{"compound": "Ba4AgAuO6", "space_group": "Cmcm", "method": "hybrid DFT (HSE06)", "theoretical least direct gap [eV]": 3.14, "theoretical band gap with spin-orbit coupling [eV]": 3.08}
{"compound": "MnSc2O4", "space_group": "Imma", "method": "hybrid DFT (HSE06)", "theoretical least direct gap [eV]": 3.72}